Calculated properties

| compound | space group | case | theory | result |
|---|---|---|---|---|
| MgScGaO4(11-20) surface | #160 | 8.2-Å-thick slab | DFT (PBEsol) | surface energy 1.21 J/m^2 |
| Ga2BAsSb2(100) surface | #44 | 4.0-Å-thick slab | DFT (r2SCAN) | electron affinity χ 3.88 eV |
| ZnHgSTe(11-20) surface | #160 | 4.3-Å-thick slab | DFT (PBE) | mean nearest-neighbour distance 2.421 Å; geometric slab thickness excluding atomic radii 2.769 Å; minimum interatomic distance 2.287 Å |
| lanthanum yttrium oxide (LaYO3) | #164 | (11-20) facet, 3.8-Å-thick slab | DFT (PBEsol) | ionisation energy 4.39 eV |